Simulation summary

PBEsol run on zircon (ZrSiO₄), As-on-O substitution, 1 in 32 finished: calculated gap between filled and empty levels = 0.782 eV
DSH run on Sr₄Ti₃O₁₀ (space group No. 139), Br-on-O substitution (site 1 of 4), 10% Br finished: calculated gap between filled and empty levels = 4.057 eV, net spin moment of the cell = 1 μB, largest spin moment on one atom = 0.745 μB
CAM-B3LYP run on SrLa₂SnO₆ (space group No. 14), Nb-on-Sn substitution, 1 in 4 finished: calculated gap between filled and empty levels = 4.652 eV, net spin moment of the cell = 1 μB, largest spin moment on one atom = 0.531 μB
PBEsol run on ordered ZnS₀.₅Te₀.₅ (space group No. 8), Sb-on-Te substitution (site 2 of 3), 1 in 9 finished: calculated gap between filled and empty levels = 0.000 eV
HSE06 run on LiNbIrAl (space group F-43m), neutral Ir-on-Al antisite, 32-atom cell finished: calculated gap between filled and empty levels = 0.000 eV, net spin moment of the cell = 2 μB, largest spin moment on one atom = 1.140 μB
rev-vdW-DF2 run on germanium disulfide (GeS₂) (space group No. 137), Mo-on-Ge substitution, 1 in 8 finished: calculated gap between filled and empty levels = 0.000 eV
HSE06 run on orthorhombic Cu₃AsS₄, Mo-on-As substitution, 1 in 4 (remark: doubtful: a missing or small moment may come from starting with too little spin, or none) finished: calculated gap between filled and empty levels = 0.000 eV
WC run on Ga₅Al₃N₇P (space group No. 156), In-on-Ga substitution (site 3 of 5), 1 in 15 finished: calculated gap between filled and empty levels = 0.000 eV
LDA+SOC run on In₃Ga₂AlSb₆ (space group No. 115), Pb-on-In substitution (site 2 of 2), 1 in 6 finished: calculated gap between filled and empty levels = 0.000 eV
PBEsol run on ordered Hf₀.₅Zr₀.₅STe, neutral Te vacancy in a sheet, 36-atom cell finished: calculated gap between filled and empty levels = 0.000 eV, calculated widest gap near the Fermi level = 0.317 eV
PBEsol+D3(BJ) run on Sn₃Ge₈Si (space group No. 156) finished: calculated gap between filled and empty levels = 0.000 eV
LDA run on Pb₄Cd₃SnSe₈ (space group No. 6) finished: calculated gap between filled and empty levels = 0.150 eV
HSE06 run on clausthalite (lead selenide), Ru-on-Pb substitution, 1 in 16 finished: calculated gap between filled and empty levels = 0.413 eV
PBEsol run on SnGe₅ (space group No. 4) finished: calculated gap between filled and empty levels = 0.182 eV
RS-DDH run on KMnSbCl₆ (space group No. 149), neutral K self-interstitial, 27-atom cell finished: calculated gap between filled and empty levels = 2.748 eV, net spin moment of the cell = 14 μB, largest spin moment on one atom = 4.570 μB
r2SCAN0 run on K3V5O14 (space group P31m), P substituting for O (site 1 of 4), 1 in 28 finished: calculated gap between filled and empty levels = 1.850 eV, net spin moment of the cell = 1 μB, largest spin moment on one atom = 0.550 μB
PBEsol run on galena (PbS) (space group Fm-3m) finished: calculated gap between filled and empty levels = 0.200 eV, calculated widest gap near the Fermi level = 0.330 eV; vs experiment: band gap = 0.39 eV (300 K)
HISS run on Cu₂HgSnTe₄ (space group No. 121), Mo-on-Hg substitution, 1 in 4 (remark: doubtful: the moment doesn't fit the electron count, so bands are partly filled on this k-mesh) finished: calculated gap between filled and empty levels = 0.000 eV, net spin moment of the cell = 2.25 μB, largest spin moment on one atom = 2.078 μB
OFR2 run on ordered Sn₀.₂Si₀.₈ (space group No. 44), In-on-Sn substitution, 1 in 10 finished: calculated gap between filled and empty levels = 0.000 eV
PBEsol+D3(BJ) run on Ag₈Hg₄Ge₄PS₁₅ (space group No. 8) finished: calculated gap between filled and empty levels = 0.000 eV
SG4 run on YSc₂Al₃N₆ (space group No. 164), Hf-on-Sc substitution, 1 in 8 finished: calculated gap between filled and empty levels = 0.000 eV
HSE06 run on Ca₃VN₃ (space group No. 63), Sn-on-vanadium substitution, 1 in 4 finished: calculated gap between filled and empty levels = 0.819 eV, net spin moment of the cell = 1 μB, largest spin moment on one atom = 0.120 μB
PBEsol run on In8PAs7 (space group R3m) finished: calculated gap between filled and empty levels = 0.000 eV
r2SCAN0 run on beta-gallium(III) oxide, Be-on-Ga substitution (4-fold site), 1 in 16 finished: calculated gap between filled and empty levels = 3.749 eV, net spin moment of the cell = 1 μB, largest spin moment on one atom = 0.836 μB
HSE06+D3(BJ) run on ordered Mg₀.₅Cd₀.₅I₂ (space group No. 166), In-on-Cd substitution, 1 in 4 finished: calculated gap between filled and empty levels = 0.000 eV
vdW-DF3-opt2 run on ordered Hg₀.₈₇₅Zn₀.₁₂₅Te (space group No. 6), As-on-Te substitution (site 4 of 8), 1 in 16 finished: calculated gap between filled and empty levels = 0.000 eV
HSE06 run on BaRhBiO₆ (space group No. 149), neutral Rh self-interstitial, 27-atom cell finished: calculated gap between filled and empty levels = 0.958 eV, net spin moment of the cell = 3 μB, largest spin moment on one atom = 0.615 μB
PBEsol run on vanadium monoselenide (VSe) (space group No. 63), Pt-on-vanadium substitution, 1 in 16 (remark: doubtful: the moment doesn't fit the electron count, so bands are partly filled on this k-mesh) finished: calculated gap between filled and empty levels = 0.000 eV
LDA run on YMnAlS₄ (space group No. 74), Ge-on-Al substitution, 1 in 4 (remark: not the ground state) finished: calculated gap between filled and empty levels = 0.000 eV
TASK run on Ga6P4AsSb (space group Pm), neutral P vacancy (site 2 of 4), 24-atom cell finished: calculated gap between filled and empty levels = 0.000 eV
HSE06 run on Ga₂Al₄As₅Sb (space group No. 8), Si-on-As substitution (site 2 of 5), 1 in 15 finished: calculated gap between filled and empty levels = 0.000 eV
r2SCAN+rVV10 run on In7AlP6As2 (space group R3m), neutral P vacancy (site 6 of 6), 48-atom cell finished: calculated gap between filled and empty levels = 0.000 eV